Calculated properties

We ran the study of a defect in HSE06 (with r²SCAN's lattice and size correction) on Ni on Ti's site in ZnGaAlTiN4 [Pc] and found that its E_C − E_D (HSE06) is 3.97 eV, its HSE06 acceptor ionisation energy of the defect, measured from the top of the valence band is 0.84 eV and its deepest defect energy level above the VBM or below the CBM, whichever is closer (DFT-HSE06) is 1.64 eV.

We ran r²SCAN, of the electrons alone, at long wavelengths on Pb3SnO5 [Pmc21] and found that its optical index n is 2.334 and its optical anisotropy Δn is 0.082.

When Co2TaAl [#194] is calculated with r²SCAN, from the Fermi surface, the directionally averaged Drude plasma energy is 0.78 eV.

When CaLaSi2 [#59] is calculated with r²SCAN, the shear modulus G is 44 GPa and the elastic modulus (E) is 108 GPa.